Computed values

| formula | symmetry | functional | volume [Å³ per atom] |
|---|---|---|---|
| ordered Mg₀.₂Hg₀.₈Se₀.₄Te₀.₆ | R3m | MACE-MPA-0 (machine-learned potential) | 34.3 |